* CaTm<sub>2</sub>O<sub>4</sub> in Pnma: r²SCAN (remark: without LO-TO splitting) highest Γ-point phonon frequency 667 cm⁻¹
* Li<sub>4</sub>Mn<sub>3</sub>Fe<sub>3</sub>Sb<sub>2</sub>O<sub>16</sub> in P1: r2SCAN+U (remark: without LO-TO splitting) highest Γ-point phonon frequency 742 cm⁻¹
* WSb<sub>14</sub>O<sub>24</sub> in P1: r2SCANh (remark: without LO-TO splitting) highest Γ-point phonon frequency 995 cm⁻¹
* Ca<sub>3</sub>CdO<sub>4</sub> in Cmmm: r2SCANh (remark: without LO-TO splitting) highest Γ-point phonon frequency 490 cm⁻¹
* Ca3Pb2O7 in Cmc21: r2SCANh (remark: without LO-TO splitting) highest Γ-point phonon frequency 614 cm⁻¹
* Bi<sub>4</sub>Ta<sub>2</sub>O<sub>11</sub> in P-1: HSE06 (remark: without LO-TO splitting) highest Γ-point phonon frequency 917 cm⁻¹
* Sc<sub>3</sub>VO<sub>6</sub> in Ia-3: r2SCAN+U (remark: without LO-TO splitting) highest Γ-point phonon frequency 667 cm⁻¹
* Ba6HfO8 in Fm-3m: PBE0 (remark: without LO-TO splitting) highest Γ-point phonon frequency 561 cm⁻¹
* SrCdB2O5 in C2/c: r2SCANh (remark: without LO-TO splitting) highest Γ-point phonon frequency 1434 cm⁻¹
* tetragonal Y<sub>2</sub>Ge<sub>2</sub>O<sub>7</sub>: r²SCAN (remark: without LO-TO splitting) highest Γ-point phonon frequency 887 cm⁻¹
* Ga<sub>2</sub>Si<sub>2</sub>O<sub>7</sub> in C2/c: HSE06 (remark: without LO-TO splitting) highest Γ-point phonon frequency 1121 cm⁻¹